formula; case; theory; remark; result
α-gallium(III) nitride; missing N atom complexed with Sc replacing Ga, charge -1, spin 1, about Cs symmetry, nucleus: N with 4 Ga at 1.94 to 2.00 Å, 3.14 Å from the atom with the most spin; HSE06; the ground state is unsure; "¹⁴N Fermi contact hyperfine constant 20.9 MHz; axial part b of the ¹⁴N hyperfine interaction (A∥ = a_iso + 2b) 1.72 MHz; ¹⁴N nuclear quadrupole coupling constant 0.34 MHz; quadrupole asymmetry parameter 0.76; site spin magnetisation (Voronoi-cell integration) 0.085 electrons; s-projected spin magnetization within the atom's PAW sphere 0.014 electrons"
wurtzite aluminium nitride; missing N atom complexed with Y replacing Al, charge -2, spin 1/2, about Cs symmetry, nucleus: N with 4 Al at 1.86 to 1.94 Å, 4.19 Å from the atom with the most spin, mean of 2 alike; DD-PBE0 on HSE06 geometries; -; "¹⁴N Fermi contact hyperfine constant 4.97 MHz; axial part b of the ¹⁴N hyperfine interaction (A∥ = a_iso + 2b) 0.70 MHz; ¹⁴N nuclear quadrupole coupling constant -0.30 MHz; site spin magnetisation (Voronoi-cell integration) 0.014 electrons"